formula; symmetry; system; method; result
PdPtNiGa; P4/nmm; -; DFT (r2SCAN); density of states within about 0.2 eV of the Fermi level 0.820 states/eV per atom
NiS2; P63mc; -3.6% uniaxial strain along [11-20], other dimensions held; rVV10; "density of states within about 0.2 eV of the Fermi level 0.389 states/eV per atom; energy relative to the unstrained cell 11.88 meV/atom; uniaxial stress, positive in tension -6.436 GPa"
FeCo2Ni; P2/m; -; SCAN+rVV10; "density of states within about 0.2 eV of the Fermi level 0.671 states/eV per atom; mean Fermi velocity 3.589 10⁵ m/s; spin polarisation near the Fermi level -60.43 %; largest spin moment on one atom 2.897 μB"
HfS6TaZr; P3m1, #156; pressure: 0.5 GPa; rev-vdW-DF2; density of states within about 0.2 eV of the Fermi level 0.300 states/eV per atom
Hf5Ru; P4/mmm, #123; keeping the Nb5Ru lattice; DFT (r2SCAN); density of states within about 0.2 eV of the Fermi level 1.174 states/eV per atom
HfNiRuTi; P4mm, #99; -; PBEsol+SOC; density of states within about 0.2 eV of the Fermi level 0.838 states/eV per atom
HfIn5Pt; P4/mmm, #123; -; DFT-PBEsol; "density of states within about 0.2 eV of the Fermi level 0.426 states/eV per atom; shear modulus (Hill average) 25.11 GPa; Young's modulus (Hill average) 69.01 GPa; elastic constant C11 132.2 GPa; elastic constant C12 62.78 GPa; elastic constant C13 75.28 GPa"
PdPt5Ta4; P4/mmm, #123; -; MS1; density of states within about 0.2 eV of the Fermi level 0.643 states/eV per atom